Calculated properties

With HSE06 with spin–orbit coupling, we obtain for ZnₓCd₁₋ₓSe (x = 0.375)/Zn₀.₄₃₇₅Mg₀.₅₆₂₅S₀.₄₃₇₅Se₀.₅₆₂₅ (substrate: InP(001)) an electron barrier from the first layer into the second of 0.845 eV, a hole barrier from the first layer into the second of 0.562 eV, a calculated first layer's gap of 1.62 eV and a calculated second layer's gap of 3.03 eV.
With HSE06 with spin–orbit coupling, we obtain for InₓGa₁₋ₓAs (x = 0.375)/InₓAl₁₋ₓAs (x = 0.375) (substrate: InP(001)) an electron barrier from the first layer into the second of 0.675 eV, a hole barrier from the first layer into the second of 0.335 eV, a calculated first layer's gap of 0.602 eV and a calculated second layer's gap of 1.61 eV.
With HSE06 with spin–orbit coupling, we obtain for HgₓZn₁₋ₓSe (x = 0.5)/CdS (substrate: InP(001)) an electron barrier from the first layer into the second of 0.439 eV, a hole barrier from the first layer into the second of 0.808 eV, a calculated first layer's gap of 0.845 eV and a calculated second layer's gap of 2.09 eV.
Calculations on In₀.₁₈₇₅Al₀.₅₆₂₅Ga₀.₂₅Sb/Al₀.₁₂₅Ga₀.₈₇₅As₀.₀₆₂₅Sb₀.₉₃₇₅ (substrate: GaAs₀.₀₆₂₅Sb₀.₉₃₇₅(001)) with HSE06 with spin–orbit coupling yield an electron barrier from the first layer into the second of -0.383 eV, a hole barrier from the first layer into the second of -0.0808 eV, a calculated first layer's gap of 1.16 eV and a calculated second layer's gap of 0.699 eV.
With HSE06 with spin–orbit coupling, we obtain for Ge/Si₁₋ₓGeₓ (x = 0.375) (substrate: Ge(001)) an electron barrier from the first layer into the second of -0.459 eV, a hole barrier from the first layer into the second of 0.346 eV, a calculated first layer's gap of 0.716 eV and a calculated second layer's gap of 0.602 eV.
With HSE06 with spin–orbit coupling, we obtain for ZnₓCd₁₋ₓSe (x = 0.375)/Hg₀.₁₂₅Cd₀.₈₁₂₅Mg₀.₀₆₂₅S₀.₇₅Se₀.₂₅ (substrate: InP(001)) an electron barrier from the first layer into the second of -0.246 eV, a hole barrier from the first layer into the second of 0.325 eV, a calculated first layer's gap of 1.62 eV and a calculated second layer's gap of 1.70 eV.
Calculations on In₀.₁₈₇₅Al₀.₂₅Ga₀.₅₆₂₅As/AlₓGa₁₋ₓAs (x = 0.4375) (substrate: GaAs(001)) with HSE06 with spin–orbit coupling yield an electron barrier from the first layer into the second of 0.303 eV, a hole barrier from the first layer into the second of 0.184 eV, a calculated first layer's gap of 1.43 eV and a calculated second layer's gap of 1.92 eV.
Calculations on MgS₁₋ₓSeₓ (x = 0.6875)/CdₓMg₁₋ₓS (x = 0.5) (substrate: InP(001)) with HSE06 with spin–orbit coupling yield an electron barrier from the first layer into the second of -0.678 eV, a hole barrier from the first layer into the second of 0.0443 eV, a calculated first layer's gap of 3.65 eV and a calculated second layer's gap of 3.02 eV.
Calculations on Ge/Si₁₋ₓSnₓ (x = 0.03125) (substrate: Ge(001)) with HSE06 with spin–orbit coupling yield an electron barrier from the first layer into the second of -0.696 eV, a hole barrier from the first layer into the second of 0.481 eV, a calculated first layer's gap of 0.716 eV and a calculated second layer's gap of 0.500 eV.
Calculations on GaSb/In₀.₆₂₅Al₀.₃₇₅As₀.₆₂₅Sb₀.₃₇₅ (substrate: GaSb(001)) with HSE06 with spin–orbit coupling yield an electron barrier from the first layer into the second of -0.301 eV, a hole barrier from the first layer into the second of 0.487 eV, a calculated first layer's gap of 0.589 eV and a calculated second layer's gap of 0.775 eV.
Calculations on β-(InₓGa₁₋ₓ)₂O₃ (x = 0.125)/β-Ga₂O₃ (substrate: β-Al₀.₇₅In₀.₅Ga₀.₇₅O₃(001)) with a dielectric-dependent hybrid with spin–orbit coupling yield an electron barrier from the first layer into the second of 0.106 eV, a calculated first layer's gap of 4.74 eV and a calculated second layer's gap of 4.80 eV.
With HSE06 with spin–orbit coupling, we obtain for GaAs0.3125Sb0.6875/Al0.8125Ga0.1875Sb on GaSb(001) an electron barrier from the first layer into the second of 0.765 eV, a hole barrier from the first layer into the second of 0.306 eV, a calculated first layer's gap of 0.300 eV and a calculated second layer's gap of 1.37 eV.
Calculations on GaSb/In0.3125Ga0.6875As0.4375Sb0.5625 on GaSb(001) with HSE06 with spin–orbit coupling yield an electron barrier from the first layer into the second of -0.460 eV, a hole barrier from the first layer into the second of 0.130 eV, a calculated first layer's gap of 0.589 eV and a calculated second layer's gap of 0.259 eV.
Calculations on Si₁₋ₓGeₓ (x = 0.15625)/Si (substrate: Si(110)) with HSE06 with spin–orbit coupling yield an electron barrier from the first layer into the second of -0.0412 eV, a hole barrier from the first layer into the second of 0.171 eV, a calculated first layer's gap of 0.993 eV and a calculated second layer's gap of 1.12 eV.
Calculations on AlₓGa₁₋ₓSb (x = 0.8125)/AlAs₁₋ₓSbₓ (x = 0.9375) (substrate: InAs(110)) with HSE06 with spin–orbit coupling yield an electron barrier from the first layer into the second of -0.0172 eV, a hole barrier from the first layer into the second of 0.137 eV, a calculated first layer's gap of 1.31 eV and a calculated second layer's gap of 1.43 eV.
With a dielectric-dependent hybrid with spin–orbit coupling, we obtain for β-Al0.25Ga1.75O3/β-Al1.25In0.5Ga0.25O3 on β-Ga2O3(010) an electron barrier from the first layer into the second of 0.185 eV, a calculated first layer's gap of 5.24 eV and a calculated second layer's gap of 5.59 eV.
With HSE06 with spin–orbit coupling, we obtain for In₀.₃₁₂₅Al₀.₆₈₇₅As₀.₆₈₇₅P₀.₃₁₂₅/GaAs (substrate: GaAs(001)) an electron barrier from the first layer into the second of -0.184 eV, a hole barrier from the first layer into the second of -0.411 eV, a calculated first layer's gap of 1.90 eV and a calculated second layer's gap of 1.30 eV.
Calculations on InP₁₋ₓSbₓ (x = 0.0625)/CdS (substrate: InP₀.₉₃₇₅Sb₀.₀₆₂₅(110)) with HSE06 with spin–orbit coupling (remark: this method failed a lab check: barrier for electrons) yield an electron barrier from the first layer into the second of -0.134 eV.
With HSE06 with spin–orbit coupling, we obtain for InₓGa₁₋ₓAs (x = 0.9375)/In₀.₃₁₂₅Al₀.₅Ga₀.₁₈₇₅As₀.₆₂₅Sb₀.₃₇₅ (substrate: In₀.₇₅Al₀.₂₅As(001)) an electron barrier from the first layer into the second of 0.830 eV, a hole barrier from the first layer into the second of -0.0331 eV, a calculated first layer's gap of 0.333 eV and a calculated second layer's gap of 1.13 eV.
With HSE06 with spin–orbit coupling, we obtain for AlAs/Al0.25Ga0.75As on GaAs(001) an electron barrier from the first layer into the second of 0.0933 eV, a hole barrier from the first layer into the second of -0.441 eV, a calculated first layer's gap of 1.97 eV and a calculated second layer's gap of 1.62 eV.
Calculations on β-(AlₓGa₁₋ₓ)₂O₃ (x = 0.375)/β-(AlₓGa₁₋ₓ)₂O₃ (x = 0.625) (substrate: β-Al₀.₇₅Ga₁.₂₅O₃(001)) with a dielectric-dependent hybrid with spin–orbit coupling yield an electron barrier from the first layer into the second of 0.481 eV, a calculated first layer's gap of 5.94 eV and a calculated second layer's gap of 6.57 eV.
Calculations on GaAs₁₋ₓSbₓ (x = 0.5625)/In₀.₅Ga₀.₅As₀.₅Sb₀.₅ (substrate: InP(001)) with HSE06 with spin–orbit coupling yield an electron barrier from the first layer into the second of -0.192 eV, a hole barrier from the first layer into the second of -0.0922 eV, a calculated first layer's gap of 0.693 eV and a calculated second layer's gap of 0.409 eV.
Calculations on Ge/Al0.25Ga0.75As on Ge(110) with HSE06 with spin–orbit coupling (remark: this method failed a lab check: barrier for electrons) yield an electron barrier from the first layer into the second of 0.172 eV.
Calculations on BaₓSr₁₋ₓHfO₃ (x = 0.5)/SrSnₓTi₁₋ₓO₃ (x = 0.25) (substrate: SrSnO₃(001)) with a dielectric-dependent hybrid with spin–orbit coupling (remark: this method failed a lab check: barrier for electrons) yield an electron barrier from the first layer into the second of -1.88 eV.